First-principles data

At the r2SCAN level, SrGeO3 (Pm-3m, cubic) (remark: or more) shows an electrons' distance to the next band at their edge of 5.00 eV and an electrons' least distance to the next band, among the states near their edge of 5.00 eV.

According to r2SCAN, Nb3ScH8 (Pm-3m, cubic) has a density of 5.70 g/cm³, an energy above competing phases of 23 meV/atom, a cohesive energy of 3.87 eV/atom and a states at Fermi level of 0.37 per eV per atom.

At the r2SCAN+rVV10 level, KIBr2 (P4/mmm) shows a calculated Kane energy of the transition across the least direct gap of 0.00 eV.

At the a calculation of effective masses (r2SCAN on HSE06's structure, without spin-orbit coupling) level, HgRb2O2 (I4/mmm, tetragonal) shows a mean hole mass in r2SCAN of 3.87 mₑ, a density-of-states mass of the electrons of 3.13 mₑ, an electron mass in the lightest direction of 1.01 mₑ, an electron mass in the heaviest direction of 1.27 mₑ, an electrons' distance to the next band at their edge of 2.73 eV and a density-of-states mass of the holes of 7.11 mₑ.

According to r2SCAN, SbAsO4 (I41/amd, tetragonal) has a highest vibration at Γ, without the longitudinal shift of 820 cm⁻¹.

According to G0W0 with spin-orbit coupling, V2HgO6 (C2/m, monoclinic) has a calculated band gap of 3.36 eV.

At the r2SCAN+rVV10 with independent particles and HSE06's gap level, PdBaS2 (Cmcm, orthorhombic) shows an electronic permittivity by independent particles of 6.86, a spread of the onset of absorption between polarisations of 0.24 eV, a limiting solar efficiency of a film 500 nm thick of 17.7 % and an absorption coefficient at 589 nm of 2.07 per μm.

According to isotropic Eliashberg theory in PBEsol, SrCd (Pm-3m) has a superconducting temperature by isotropic Eliashberg theory of 0.0 K.

According to r2SCAN, CdRh2Y2 (P4/mbm, tetragonal) has an energy of formation of -0.72 eV per atom.

At the r2SCAN level, NbIO6 (R-3, rhombohedral) shows a calculated band gap of 2.15 eV.

At the r2SCAN+rVV10 level, hexagonal ZnLiSb shows a density of 5.39 g/cm³, an energy above competing phases of -52 meV/atom and a cohesive energy of 2.47 eV/atom. Experiment gives it a density of 5.222 g/cm³ (GaGeLi type).

At the r2SCAN level, TiMoBeGe (P21/m) shows an energy of formation of -0.40 eV per atom.

At the r2SCAN level, HgPbF4 (R-3m, rhombohedral) shows a volume of 15.7 Å³ per atom.

According to r2SCAN, Zn2CaP2 (P-3m1, trigonal) has an electronic permittivity of 9.65, a lowest optical vibration at Γ of 92 cm⁻¹ and a highest vibration at Γ, with the longitudinal shift of 342 cm⁻¹.

According to r2SCAN, for the best-conducting or the mean polarisation, O3-NaTiS2 (R-3m) (remark: above a zero of ε1 at 0.20 eV that is too damped to count) has an energy of the lowest plasmon for the best-conducting or the mean polarisation of 1.37 eV.

At the r2SCAN level, CdCN2 (I-4m2, tetragonal) shows a density of 3.78 g/cm³, an energy above competing phases of 68 meV/atom and a cohesive energy of 4.52 eV/atom.

At the vdW-DF-cx level, AlBeThC2 (P3m1, trigonal) shows a net moment of 0.00 μB per atom.

According to HSE06, SiPCl (P3m1, trigonal) has a calculated band gap of 3.08 eV.

At the r2SCAN level, PtLa (R-3, rhombohedral) (nonmagnetic calculation) shows an energy of formation of -1.19 eV per atom. Measurements on PtLa (Cmcm) find a formation enthalpy of -199 kJ/mol, or -1.03 eV/atom (298 K, high temperature calorimetry).

According to r2SCAN, TlGa(SO4)2 (P-3) has an electronic permittivity of 2.84, a lowest optical vibration at Γ of 42 cm⁻¹ and a highest vibration at Γ, with the longitudinal shift of 1263 cm⁻¹.

At the PBEsol level, NaRh2AgBi2 (P-3m1) shows a resistivity at 300 K of 23.5 μΩ cm.

According to r2SCAN with independent particles and HSE06's gap, where absorption reaches 1 per μm, Hg3Ge3Si5O17 (C2, monoclinic) (remark: by direct transitions alone, 0.65 eV above the indirect gap) has a photon energy at which absorption reaches 1 per μm of 2.60 eV.

At the r2SCAN level, PdFeKO4 (P2/m, monoclinic) shows a volume of 14.2 Å³ per atom.

At the r2SCAN level, Pb17Hg24Se11 (Amm2, orthorhombic) shows a net moment of 0.00 μB per atom.